First-principles data

According to PET-OMat-S (machine-learned potential), hexagonal Y₃PdZn₃Si₂ in P-62m has an elastic stiffness coefficient c44 of 67.70 GPa, a polycrystalline Poisson's ratio ν (Hill average) of 0.255, a longitudinal wave velocity of the polycrystalline aggregate of 5.011 km s⁻¹, a transverse elastic wave velocity in the polycrystal of 2.873 km s⁻¹ and a Debye temperature Θ_D from the average sound velocity of 353.6 K.
At the PET-OMAD-S (machine-learned potential) level, Y2SnS in I41/amd shows an elastic stiffness coefficient c44 of 13.72 GPa, a highest Γ-point phonon frequency of the simulation cell of 278.5 cm-1, a polycrystalline Poisson's ratio ν (Hill average) of 0.296, a longitudinal wave velocity of the polycrystalline aggregate of 4.515 km s⁻¹, a transverse elastic wave velocity in the polycrystal of 2.432 km s⁻¹ and a Debye temperature Θ_D from the average sound velocity of 276.8 K.
According to MACE-MPA-0 (machine-learned potential), tetragonal MgB₂S₄ in I4/m has an elastic stiffness coefficient c44 of 26.63 GPa, a polycrystalline Poisson's ratio ν (Hill average) of 0.202, a longitudinal wave velocity of the polycrystalline aggregate of 5.840 km s⁻¹, a transverse elastic wave velocity in the polycrystal of 3.570 km s⁻¹ and a Debye temperature Θ_D from the average sound velocity of 451.0 K.
At the PET-MAD-S 1.6 (machine-learned potential) level, trigonal ordered MgSe₀.₅Te₀.₅ in P3m1 shows an elastic stiffness coefficient c44 of 10.16 GPa, a polycrystalline Poisson's ratio ν (Hill average) of 0.355, a longitudinal wave velocity of the polycrystalline aggregate of 4.044 km s⁻¹, a transverse elastic wave velocity in the polycrystal of 1.918 km s⁻¹ and a Debye temperature Θ_D from the average sound velocity of 207.0 K.